{"compound": "rhombohedral ordered MgS₀.₅Se₀.₅", "space_group": "R3̄m", "method": "mTASK", "theoretical Eg [eV]": 4.54}
{"compound": "orthorhombic MgCd₃S₂Te₂", "space_group": "Fmm2", "method": "DFT-r2SCAN", "theoretical Eg [eV]": 1.32}
{"compound": "Cs2AgCl7", "space_group": "I4/mmm", "method": "DD-RSH-CAM", "theoretical Eg [eV]": 2.46}
{"compound": "orthorhombic La₂Ir₂Ni", "space_group": "Immm", "system": "+4.5% equibiaxial strain in (001)", "method": "v2-sregTM", "theoretical Eg [eV]": 0.00}
{"compound": "gamma-Ni₂SiO₄", "system": "+1.5% equibiaxial strain in (111)", "method": "DFT-HSE06", "theoretical Eg [eV]": 4.52}
{"compound": "rhombohedral ordered Ga₀.₅Al₀.₅N", "space_group": "R3̄m", "system": "+4.5% shear, axes [0001] and [11̄00]", "method": "DD-r2SCANH", "theoretical Eg [eV]": 3.88}
{"compound": "SrAgSi", "space_group": "I-4m2", "method": "DFT (LDA)", "theoretical Eg [eV]": 0.00}
{"compound": "cubic CuZnBi", "space_group": "F4̄3m", "system": "in the unit cell of CuSnBi", "method": "DFT-HSE06", "theoretical Eg [eV]": 0.00}